Calculated properties

With LAK on r²SCAN geometries, we obtain for a Ga atom (bonded to 4 O; 3.21 Å from the defect) at interstitial H (charge -1; as H on metal; nearest metals In at 1.8 Å, In at 3.0 Å, Ga at 3.1 Å, Ga at 3.2 Å and Ga at 3.2 Å) in amorphous In-Ga-Zn oxide (In:Ga:Zn = 1:4:1) (remark: such values missed their lab check; a learned potential made the glass; usually not the lowest form at this charge; includes a lasting rearrangement of the glass) a nuclear quadrupole coupling constant C_Q of ⁷¹Ga of 27.7 MHz.